Calculated properties

| Compound | Space group | Functional | Result |
|---|---|---|---|
| SrZnSb3 | Pbcm | DFT (r2SCAN) | density 6.05 g/cm3; decomposition energy (negative if stable) 154 meV per atom; E_coh per atom 2.58 eV atom⁻¹; electronic DOS g(E_F) 0.50 per eV per atom |
| CuCo2FeO5 | Cm | r2SCAN+U | density 5.74 g/cm3; decomposition energy (negative if stable) 143 meV per atom |
| ScNi5 | P6/mmm | DFT (r2SCAN) | density 7.50 g/cm3; decomposition energy (negative if stable) 14 meV per atom; E_coh per atom 4.81 eV atom⁻¹; electronic DOS g(E_F) 0.71 per eV per atom |
| Ca2YCuOs4O14 | C2 | r2SCAN+U | density 7.74 g/cm3; decomposition energy (negative if stable) 7 meV per atom |
| Zr2Cr4Si5 | Ibam | DFT (r2SCAN) | density 5.70 g/cm3; decomposition energy (negative if stable) 18 meV per atom; E_coh per atom 4.91 eV atom⁻¹; electronic DOS g(E_F) 0.47 per eV per atom |
| GaSiAsO5 | P1 | r2SCAN+rVV10 | density 4.04 g/cm3; decomposition energy (negative if stable) 38 meV per atom; E_coh per atom 5.33 eV atom⁻¹ |
| Nb2VO7 | P2_1 | r2SCAN+U+rVV10 | density 5.00 g/cm3; decomposition energy (negative if stable) 20 meV per atom |
| Ti2TaVN6 | P222_1 | DFT (r2SCAN) | density 5.58 g/cm3; decomposition energy (negative if stable) 82 meV per atom; E_coh per atom 6.40 eV atom⁻¹; electronic DOS g(E_F) 0.37 per eV per atom |
| Zn5CN2 | R-3m | r2SCAN+rVV10 | density 5.56 g/cm3; decomposition energy (negative if stable) 229 meV per atom; E_coh per atom 3.07 eV atom⁻¹; electronic DOS g(E_F) 0.19 per eV per atom |
| LuVGe | I4/mmm | DFT (r2SCAN) | density 8.58 g/cm3; decomposition energy (negative if stable) -7 meV per atom; E_coh per atom 4.97 eV atom⁻¹; electronic DOS g(E_F) 0.38 per eV per atom |
| CoMn2O5 | Imma | r2SCAN+U | density 4.87 g/cm3; decomposition energy (negative if stable) 55 meV per atom |
| CuZr2N3 | Pnma | DFT (r2SCAN) | density 6.02 g/cm3; decomposition energy (negative if stable) 214 meV per atom; E_coh per atom 6.13 eV atom⁻¹ |
| GaB | P-3 | DFT (r2SCAN) | density 5.07 g/cm3; decomposition energy (negative if stable) 248 meV per atom; E_coh per atom 4.27 eV atom⁻¹; electronic DOS g(E_F) 0.27 per eV per atom |
| MgAlSb | Cm | r2SCAN+rVV10 | density 3.79 g/cm3; decomposition energy (negative if stable) 94 meV per atom; E_coh per atom 3.02 eV atom⁻¹; electronic DOS g(E_F) 0.16 per eV per atom |
| Sc3Pt4In | Pmma | DFT (r2SCAN) | density 12.11 g/cm3; decomposition energy (negative if stable) 17 meV per atom; E_coh per atom 5.80 eV atom⁻¹; electronic DOS g(E_F) 0.46 per eV per atom |
| BaCuGaP2 | Imma | DFT (r2SCAN) | density 5.35 g/cm3; decomposition energy (negative if stable) 11 meV per atom; E_coh per atom 3.85 eV atom⁻¹; electronic DOS g(E_F) 0.01 per eV per atom |